| Compound | System | Theory | Remark | Result |
|---|---|---|---|---|
| amorphous In-Ga-Zn oxide (In:Ga:Zn = 2:3:1) | O atom (bonded to 4 In at 2.10 to 2.31 Å), defect-free, quenched sample 2 | r²SCAN with semicore states | such values missed their lab check; a learned potential made the glass; the sign means little, as η is near 1 | quadrupole coupling C_Q of ¹⁷O -2.36 MHz |
| InGaZnO4 (amorphous, low density, 5.24 g/cm³) | O atom (bonded to 1 In, 1 Ga and 1 Zn at 1.84 to 2.05 Å), defect-free, quenched sample 3 | r²SCAN with semicore states | such values missed their lab check; a learned potential made the glass; the sign means little, as η is near 1 | quadrupole coupling C_Q of ¹⁷O -4.73 MHz |
| amorphous In-Ga-Zn oxide (In:Ga:Zn = 1:4:1) | O atom (bonded to 1 In and 2 Ga; 3.64 Å from the defect) at interstitial H (charge -1; as H on metal; nearest metals Zn at 1.6 Å, Ga at 1.8 Å, Ga at 2.7 Å, Ga at 3.4 Å and Ga at 3.4 Å) | DFT-r2SCAN | such values missed their lab check; a learned potential made the glass; usually not the lowest form at this charge | quadrupole coupling C_Q of ¹⁷O 5.41 MHz; field-gradient asymmetry η 0.10 |
| amorphous indium zinc oxide with an atomic In:Zn ratio of 1:5 | O atom (bonded to 1 In and 3 Zn at 1.92 to 2.11 Å), defect-free, quenched sample 1 | LAK on r²SCAN geometries | such values missed their lab check; a learned potential made the glass | quadrupole coupling C_Q of ¹⁷O -1.91 MHz |
| amorphous phase of In-Ga-Zn-O with 10:1:1 cation stoichiometry | O atom (bonded to 3 In and 1 Ga; 3.21 Å from the defect) at an O vacancy holding one H (charge +1; as H on metal; the missing O was bonded to 3 In; nearest metals In at 2.1 Å, In at 2.2 Å, In at 2.3 Å, In at 3.5 Å and In at 3.8 Å) | DFT-r2SCAN | such values missed their lab check; a learned potential made the glass | quadrupole coupling C_Q of ¹⁷O -2.12 MHz; field-gradient asymmetry η 0.51 |
| amorphous phase of In-Ga-Zn-O with 2:1:1 cation stoichiometry | O atom (bonded to 1 In, 1 Ga and 1 Zn at 1.82 to 2.15 Å), defect-free, quenched sample 1 | LAK on r²SCAN geometries | such values missed their lab check; a learned potential made the glass | quadrupole coupling C_Q of ¹⁷O 3.45 MHz |
| amorphous phase of In-Ga-Zn-O with 1:1:2 cation stoichiometry | O atom (bonded to 1 In, 1 Ga and 1 Zn at 1.80 to 2.14 Å), defect-free, quenched sample 4 | LAK on r²SCAN geometries | such values missed their lab check; a learned potential made the glass | quadrupole coupling C_Q of ¹⁷O 5.25 MHz |
| amorphous indium zinc oxide with an atomic In:Zn ratio of 1:1 | O atom (neighbours Zn at 2.02 Å (which has 4 O), In at 2.08 Å (5 O), In at 2.12 Å (5 O), In at 2.32 Å (6 O); 2.94 Å from the defect) at an O vacancy holding one H (charge +1; as H on metal; the missing O was bonded to 4 In; nearest metals In at 2.1 Å, In at 2.2 Å, In at 2.8 Å, Zn at 3.2 Å and In at 3.2 Å) | LAK on r²SCAN geometries | such values missed their lab check; a learned potential made the glass; includes a lasting rearrangement of the glass | quadrupole coupling C_Q of ¹⁷O -2.27 MHz; field-gradient asymmetry η 0.57 |
| amorphous Ga2O3 | O atom (bonded to 4 Ga; 3.40 Å from the defect) at interstitial H (charge +1; as a hydroxyl; nearest metals Ga at 2.3 Å, Ga at 2.6 Å, Ga at 2.7 Å, Ga at 2.8 Å and Ga at 2.9 Å) | LAK on r²SCAN geometries | such values missed their lab check; a learned potential made the glass; includes a lasting rearrangement of the glass | quadrupole coupling C_Q of ¹⁷O 2.01 MHz |
| amorphous In-Ga-Zn oxide (In:Ga:Zn = 5:1:6) | O atom (bonded to 3 In and 1 Zn at 2.15 to 2.34 Å), defect-free, quenched sample 1 | HSE06 on r²SCAN geometries | such values missed their lab check; a learned potential made the glass | quadrupole coupling C_Q of ¹⁷O -2.17 MHz |
| amorphous In-Ga-Zn oxide (In:Ga:Zn = 1:1:4) | O atom (bonded to 2 Ga and 1 Zn; to 2 Ga and 2 Zn without the defect; 3.86 Å from the defect) at an O vacancy holding one H (charge +1; as H on metal; the missing O was bonded to 1 In and 2 Zn; nearest metals Zn at 1.8 Å, In at 2.0 Å, Zn at 3.0 Å, Zn at 3.1 Å and Ga at 3.1 Å) | LAK on r²SCAN geometries | such values missed their lab check; a learned potential made the glass | quadrupole coupling C_Q of ¹⁷O 5.01 MHz |
| amorphous indium zinc oxide with an atomic In:Zn ratio of 1:3 | O atom (bonded to 4 Zn at 1.92 to 1.97 Å), defect-free, quenched sample 3 | DFT-r2SCAN | such values missed their lab check; a learned potential made the glass | quadrupole coupling C_Q of ¹⁷O 1.26 MHz; field-gradient asymmetry η 0.67 |